Computed values

triclinic PdN<sub>4</sub>H<sub>6</sub>O<sub>4</sub> [#2] / r²SCAN+rVV10 / mean Bader charge on palladium atoms 0.81 e / mean Bader charge on oxygen atoms -0.57 e / mean Bader charge on nitrogen atoms -0.32 e / mean Bader charge on hydrogen atoms 0.46 e
cubic Zr<sub>2</sub>Pu<sub>2</sub>O<sub>7</sub> [#227] / HSE06 / calculated band gap 2.47 eV
orthorhombic SnSbO<sub>2</sub>Br [#63] / r²SCAN / magnitude of the Br quadrupole coupling constant 46.4 MHz / maximum bromine nuclear quadrupole resonance (NQR) frequency 23.3 MHz
triclinic CuI<sub>2</sub>Br<sub>4</sub> [#1] / r²SCAN+rVV10 / nearest-neighbour bond length d(Cu–Br) 2.32 Å / nearest-neighbour bond length d(I–Br) 2.55 Å